First-principles data

AgGaSe2O8 [C2/m], neutral Ga vacancy, 48-atom cell by r2SCAN => mean outward shift of the defect site's first shell of neighbours 0.216 Å, largest shift of a host atom 0.604 Å
Ba2BiTaO6 [R-3], neutral Ta-on-Bi antisite, 40-atom cell by r2SCAN => mean outward shift of the defect site's first shell of neighbours -0.185 Å, largest shift of a host atom 0.316 Å
Pb7SSe4Te2 [C2/m, monoclinic], neutral Te vacancy defect, supercell of 42 atoms by r2SCAN => mean outward shift of the defect site's first shell of neighbours -0.167 Å, largest shift of a host atom 0.415 Å
As2In7Sb5 [P1, triclinic], neutral As on the Sb site (site 3 of 5), supercell of 42 atoms by r2SCAN => mean outward shift of the defect site's first shell of neighbours -0.142 Å, largest shift of a host atom 0.150 Å